Simulation summary

Q: What does HSE06 give for N on O's site near the interface of amorphous Al2O3 on amorphous In3GaZn2O8 (2.4 Å into the amorphous In3GaZn2O8 from interface 1, at a site bonded to 2 Ga + 1 Zn) (remark: one site in one model; a metastable level; the glass itself may hold the carrier; includes a wider rearrangement of the stack; not converged with the cell's size; this method missed its lab check)?
A: The transition level above valence band of amorphous In3GaZn2O8 (+4/+3) is 1.97 eV, the transition level below conduction band of amorphous In3GaZn2O8 (+4/+3) is 0.29 eV, the transition level above valence band of amorphous Al2O3 (+4/+3) is 1.82 eV, the transition level below conduction band of amorphous Al2O3 (+4/+3) is 3.62 eV, the transition level above valence band of amorphous In3GaZn2O8 (+3/+2) is 1.75 eV and the transition level below conduction band of amorphous In3GaZn2O8 (+3/+2) is 0.52 eV.

Q: What does HISS give for extra O atom at an interstitial site near the amorphous HfO₂/amorphous In₃GaZn₂O₈ interface (4.3 Å into the amorphous In3GaZn2O8 from interface 2, bonded to 2 In + 2 Zn at charge +2, bonded to 3 In + 1 Zn at charge -2) (remark: one site in one model; includes a wider rearrangement of the stack; the defect moves or rebonds away from this site; not converged with the cell's size; the same calculation in HSE06 missed its lab check)?
A: The transition level above valence band of amorphous In3GaZn2O8 (+1/-2) is 1.81 eV.